First-principles data

Pt3Sc2Zn2 in C2/m; DFT-r2SCAN; elastic constant (C44) 26.4 GPa; elastic constant (C55) 45.6 GPa; elastic constant (C66) 21.9 GPa; elastic constant (C15) -12.3 GPa; elastic constant (C25) -14.2 GPa; elastic constant (C35) -42.0 GPa
Ni4Sc2Si4Zr in Immm; DFT-r2SCAN; elastic constant (C44) 105 GPa; elastic constant (C55) 112 GPa; elastic constant (C66) 120 GPa